DFT results

[PBE+D3(BJ)] CdTe5 (space group Pmna, No. 53), +1% [010] uniaxial strain, lateral dimensions fixed: average DOS within approximately ±0.4 eV of the Fermi level = 0.514 states/eV per atom, applied uniaxial stress (σ > 0 for tension) = 0.857 GPa
[LDA] Co3Ni2Si10 (space group Immm), +2% biaxial strain in the (001) plane: average DOS within approximately ±0.4 eV of the Fermi level = 0.232 states/eV per atom
[PBEsol] Ni8GeSi7 (space group Pm): average DOS within approximately ±0.4 eV of the Fermi level = 0.290 states/eV per atom
[PBEsol] NiSrO2 (space group Pnma, No. 62): average DOS within approximately ±0.4 eV of the Fermi level = 0.494 states/eV per atom, spin polarisation near the Fermi level = -37.23 %, maximum local spin moment = 0.986 μ_B
[revTPSS] ordered Mg0.5Cd1.5SnO3 (space group P3m1, No. 156), lattice parameters set to MgCd3Zn2O6 values: average DOS within approximately ±0.4 eV of the Fermi level = 0.153 states/eV per atom
[r²SCAN] CoHg2MgO4 (space group Cm, No. 8): average DOS within approximately ±0.4 eV of the Fermi level = 0.390 states/eV per atom, maximum local spin moment = 2.419 μ_B
[PBE] MgRuSn4 (space group I4/mcm), +2.4% biaxial strain in the (001) plane (remark: doubtful): average DOS within approximately ±0.4 eV of the Fermi level = 0.294 states/eV per atom, E_strained − E_unstrained = 11.92 meV/atom
[GFN1-xTB (tight binding)] ReMo2WS8 (space group Pmm2, No. 25), under uniaxial strain of +1.5% in the [001] direction (remark: doubtful: the average over energy may be far from the value at the Fermi level itself, and can even change the other way): average DOS within approximately ±0.4 eV of the Fermi level = 0.230 states/eV per atom
[PBEsol] FeCl2 (space group C2/m, No. 12), under uniaxial strain of +1% in the [010] direction (remark: not the ground state; doubtful): average DOS within approximately ±0.4 eV of the Fermi level = 0.963 states/eV per atom
[r²SCAN] AlNbTi2C2 (space group P3m1, No. 156), P = 6 GPa: average DOS within approximately ±0.4 eV of the Fermi level = 0.300 states/eV per atom
[PBE] WTiO4 (space group P21/c): average DOS within approximately ±0.4 eV of the Fermi level = 0.554 states/eV per atom
[LDA] GaMg14Ba (space group Amm2, No. 38): average DOS within approximately ±0.4 eV of the Fermi level = 0.479 states/eV per atom